Calculated properties

L12 Fe3Ga was studied in DFT (r2SCAN), where its computed energy gap equals 0.00 eV.